DFT results

According to harmonic transition-state theory on rev-vdW-DF2, transfer of NO from adsorbed Mo(NO) to the Mo(321) surface, leaving a Mo adatom (remark: this method missed its lab check on barriers; a ligand is bound by another atom than usual) has a log10 k_fwd (s⁻¹) at 200 °C of 6.5, a log10 k_fwd (s⁻¹) at 300 °C of 7.7 and a log10 k_fwd (s⁻¹) at 400 °C of 8.5.

According to harmonic transition-state theory on r2SCAN+rVV10//rev-vdW-DF2, the reaction Ru(tmm)(CO)3* → Ru(CH2C(CH)CH2)(CO)3* + H* on Ru(0001) precovered with 5.0 O per nm² (1.59 nm² cell, tmm: trimethylenemethane) (remark: the same calculation in rev-vdW-DF2 missed its lab check on clean surfaces' barriers; may be too fast, as any rise to the separated fragments isn't counted) has a log10 k_fwd (s⁻¹) at 200 °C of 9.9, a log10 k_fwd (s⁻¹) at 300 °C of 10.5, a log10 k_fwd (s⁻¹) at 400 °C of 10.9 and a log10 of the probability of reaction per impinging gas molecule at 300 °C, provided the layer does not block it of 0.0.